Q: What does optB88-vdW//rev-vdW-DF2 give for Ni(111) with adsorbed NHNH (remark: the same calculation in rev-vdW-DF2 missed its lab check)?
A: The adsorption energy ΔE_ads (exothermic negative) is -1.87 eV and the formation energy relative to NH₃(g) and H₂(g) is 1.31 eV.

Q: What does r²SCAN + SOC give for YIrSi (Pnma) (r2SCAN structure, axes b < a < c)?
A: The vF (Fermi-surface average) is 3.77 ×10⁵ m/s.